{"formula": "amorphous In2O3", "case": "one He atom, at one cell's bottleneck, in a ring of 4 In and 4 O atoms, centred 1.68 Å from the nearest atom of the undisturbed glass, closest contact He to O 2.03 Å", "xc": "r2SCAN+rVV10", "remark": "a learned potential made the glass; a lower path may be missing", "length of the hop over the barrier [Å]": 3.8, "largest net move of an atom of the glass in the hop over the barrier [Å]": 0.4, "barrier of that single hop from its shallower side (at coarser settings) [eV]": 0.79, "barrier of that single hop from its deeper side (at coarser settings) [eV]": 1.34}
{"formula": "amorphous phase of La2Si2O7", "case": "one triplet O2 molecule, at one cell's bottleneck, in a ring of 4 La and 4 O atoms, centred 1.38 Å from the nearest atom of the undisturbed glass, closest contact O to O 2.40 Å", "xc": "r2SCAN+rVV10", "remark": "a learned potential made the glass; bonds of the glass change; the search can miss sites where the gas takes an electron or reacts", "length of the hop over the barrier [Å]": 5.6, "largest net move of an atom of the glass in the hop over the barrier [Å]": 0.6, "barrier of that single hop from its shallower side (at coarser settings) [eV]": 0.63, "barrier of that single hop from its deeper side (at coarser settings) [eV]": 1.16}
{"formula": "amorphous phase of Y2Si2O7", "case": "one H2 molecule, at one cell's bottleneck, in a ring of 3 Y and 3 O atoms, centred 1.86 Å from the nearest atom of the undisturbed glass, closest contact H to O 1.86 Å", "xc": "r2SCAN+rVV10", "remark": "a learned potential made the glass; bonds of the glass change; a lower path may be missing", "length of the hop over the barrier [Å]": 5.9, "largest net move of an atom of the glass in the hop over the barrier [Å]": 0.9, "barrier of that single hop from its shallower side (at coarser settings) [eV]": 1.14, "barrier of that single hop from its deeper side (at coarser settings) [eV]": 1.37}
{"formula": "Si40O70 model of amorphous SiOₓ with x = 1.75", "case": "one N2 molecule, at one cell's bottleneck, in a ring of 7 Si and 7 O atoms, centred 1.9 Å from the nearest atom of the undisturbed glass, closest contact N to O 2.51 Å", "xc": "r2SCAN+rVV10", "remark": "the glass is a bond-switching model", "length of the hop over the barrier [Å]": 7.3, "largest net move of an atom of the glass in the hop over the barrier [Å]": 0.1, "barrier of that single hop from its shallower side (at coarser settings) [eV]": 1.42, "barrier of that single hop from its deeper side (at coarser settings) [eV]": 1.48}
{"formula": "amorphous As2Se3", "case": "one He atom, at one cell's bottleneck, centred 1.68 Å from the nearest atom of the undisturbed glass, closest contact He to As 2.70 Å", "xc": "r2SCAN+rVV10", "remark": "a learned potential made the glass; a lower path may be missing", "length of the hop over the barrier [Å]": 5.9, "largest net move of an atom of the glass in the hop over the barrier [Å]": 0.7, "barrier of that single hop from its shallower side (at coarser settings) [eV]": 0.25, "barrier of that single hop from its deeper side (at coarser settings) [eV]": 0.40}
{"formula": "amorphous phase of GeSe2", "case": "one CO2 molecule, one amorphous cell, at the diffusion path's bottleneck, nearest atom 2.28 Å from its center in the gas-free matrix, minimum penetrant–matrix distance O–Se 3.00 Å", "xc": "r2SCAN+rVV10", "remark": "a learned potential made the glass", "length of the hop over the barrier [Å]": 2.6, "largest net move of an atom of the glass in the hop over the barrier [Å]": 0.4, "barrier of that single hop from its shallower side (at coarser settings) [eV]": 0.14, "barrier of that single hop from its deeper side (at coarser settings) [eV]": 0.27}